Simulation summary

LDA predicts that ScSnTe (No. 129) (+0.5% (001) biaxial strain) has a lowest zone-centre optic mode frequency (negative when imaginary) of 41.42 cm-1. rVV10 predicts that GeZr<sub>2</sub>S<sub>3</sub>Se<sub>3</sub> (No. 156) has a lowest zone-centre optic mode frequency (negative when imaginary) of 21.33 cm-1. GGA-PBEsol gives NaAgTe (No. 194) a lowest zone-centre optic mode frequency (negative when imaginary) of -39.56 cm-1. r²SCAN gives FeCo3Cu2 (P2/m) a lowest zone-centre optic mode frequency (negative when imaginary) of -47.46 cm-1. MACE-MPA-0 (machine-learned potential) gives Li<sub>2</sub>BeSnS<sub>4</sub> (No. 82) a lowest zone-centre optic mode frequency (negative when imaginary) of 123.8 cm-1. r²SCAN gives Ag<sub>2</sub>HgBr<sub>2</sub>I<sub>2</sub> (No. 1) (+1.5% biaxial strain in (010), no Poisson relaxation) a lowest zone-centre optic mode frequency (negative when imaginary) of 22.61 cm-1, an ε<sub>∞</sub> (isotropic average) of 4.466 and a static refractive index n(0) averaged over directions of 2.113. GGA-PBEsol predicts that KAgSe (No. 129) has a lowest zone-centre optic mode frequency (negative when imaginary) of 43.49 cm-1. MACE-MPA-0 (machine-learned potential) predicts that Zr2MoCN (C2) has a lowest zone-centre optic mode frequency (negative when imaginary) of 97.75 cm-1. rigid-ion Morse (force field) gives CAS2 (CaAl<sub>2</sub>Si<sub>2</sub>O<sub>8</sub>) (No. 147) a lowest zone-centre optic mode frequency (negative when imaginary) of 133.7 cm-1. MACE-MPA-0 (machine-learned potential) gives W<sub>4</sub>MoN<sub>5</sub> (No. 187) a lowest zone-centre optic mode frequency (negative when imaginary) of 72.56 cm-1. r²SCAN predicts that Sr2Mg2HfScAu4 (C222) has a lowest zone-centre optic mode frequency (negative when imaginary) of 54.02 cm-1. HSE06 gives Sr<sub>2</sub>Ca<sub>2</sub>Zn<sub>2</sub>P<sub>2</sub>BiSb (No. 8) a lowest zone-centre optic mode frequency (negative when imaginary) of 41.80 cm-1. optB88-vdW gives Cs3TaTe2Po2 (Fmm2) a lowest zone-centre optic mode frequency (negative when imaginary) of 22.18 cm-1. r²SCAN predicts that Ba2VO4 (I4/mmm) (+2% biaxial strain in the (100) plane) has a lowest zone-centre optic mode frequency (negative when imaginary) of -169.6 cm-1. GFN1-xTB (tight binding) predicts that PbTe<sub>2</sub> (No. 140) has a lowest zone-centre optic mode frequency (negative when imaginary) of -54.53 cm-1. MACE-MPA-0 (machine-learned potential) gives Mn<sub>2</sub>Co<sub>3</sub>Al (No. 65) (+1.5% (100) biaxial strain) a lowest zone-centre optic mode frequency (negative when imaginary) of 131.6 cm-1. HSE06 gives CdAl<sub>3</sub>N (No. 221) (using the CdSc<sub>3</sub>N cell parameters) a lowest zone-centre optic mode frequency (negative when imaginary) of -257.3 cm-1. GGA-PBEsol gives Mg2SiO4 (Fddd) a lowest zone-centre optic mode frequency (negative when imaginary) of 84.89 cm-1. HSE06 gives HgZn<sub>4</sub>Te<sub>5</sub> (No. 160) (under an applied pressure of 1.5 GPa) a lowest zone-centre optic mode frequency (negative when imaginary) of 22.16 cm-1. HSE06 predicts that Y2FeZnC (P4/mmm) has a lowest zone-centre optic mode frequency (negative when imaginary) of 65.81 cm-1. r²SCAN gives AgSeO3 (P21/m, #11) (biaxial ε∥ = +1.5%, (001) plane) a lowest zone-centre optic mode frequency (negative when imaginary) of -165.8 cm-1. GGA-PBEsol gives Nb<sub>2</sub>TiSiC<sub>4</sub> (No. 156) (+2.4% [11-20] uniaxial strain) a lowest zone-centre optic mode frequency (negative when imaginary) of 96.79 cm-1. GGA-PBEsol gives WRh (Pmma) (+2.4% biaxial strain in the (010) plane, other dimensions held) a lowest zone-centre optic mode frequency (negative when imaginary) of 71.55 cm-1. PET-OMat-S (machine-learned potential) gives ScGa<sub>2</sub>AlN<sub>4</sub> (No. 111) a lowest zone-centre optic mode frequency (negative when imaginary) of 180.1 cm-1.